Computed values

We ran HSE on BaAg<sub>2</sub>SiSe<sub>4</sub> [I-42m] and found that its formation enthalpy is -0.93 eV atom⁻¹.

When LuMoO<sub>4</sub> [P2/c] (non-spin-polarized) is calculated with r2SCAN+rVV10, the formation enthalpy is -2.90 eV atom⁻¹.

We ran HSE06+D3 on Pb<sub>15</sub>CdO<sub>16</sub> [Cm] and found that its formation enthalpy is -1.01 eV atom⁻¹.

We ran r2SCAN+rVV10 on WO(SO<sub>4</sub>)<sub>2</sub> [P2<sub>1</sub>/c] and found that its formation enthalpy is -1.59 eV atom⁻¹.

When HfWTc2 [Fm-3m] is calculated with r²SCAN, the formation enthalpy is -0.38 eV atom⁻¹.

When Hf15NbO32 [P1] is calculated with r²SCAN, the formation enthalpy is -3.61 eV atom⁻¹.

When ordered Zr<sub>0.125</sub>Ti<sub>0.875</sub>O<sub>2</sub> [P1] is calculated with r2SCANh, the formation enthalpy is -3.40 eV atom⁻¹.

When Sr<sub>3</sub>Cu<sub>2</sub>In<sub>3</sub> [Cmcm] is calculated with r²SCAN, the formation enthalpy is -0.36 eV atom⁻¹.